Computed values

| compound | case | theory | remark | result |
|---|---|---|---|---|
| bare (-111) surface of monoclinic HfO2 | F atom (bonded to C; one of 5 alike) of intact adsorbed hexafluoroacetylacetone (enol), 0.76 nm⁻² coverage | r2SCAN ΔSCF on r2SCAN+rVV10 geometries | not checked against measurements; at best metastable, as a reacted form is lower | F 1s binding energy minus that of F bonded to C in gaseous hexafluoroacetylacetone at 1.35 Å from its non-hydrogen neighbor -1.00 eV; initial-state part of the F 1s shift (relative to F bonded to C in gaseous Hhfac, 1.35 Å from its heavy neighbour) 0.04 eV; final-state (screening) part of the F 1s shift (relative to F bonded to C in gaseous Hhfac, 1.35 Å from its heavy neighbour) -1.04 eV |
| the reaction Ni(dmap)* → Ni* + dmap* on Ni-terminated δ-Ni2Si(100) (axes b < a < c) | dmap: 1-dimethylamino-2-propoxide | harmonic transition-state theory on RPBE//rev-vdW-DF2 | - | 200 °C forward rate constant, log10(k/s⁻¹) 0.8; 300 °C forward rate constant, log10(k/s⁻¹) 3.1; 400 °C forward rate constant, log10(k/s⁻¹) 4.7; 300 °C reverse rate constant per site at unit coverages, log10(k/s⁻¹) 3.8 |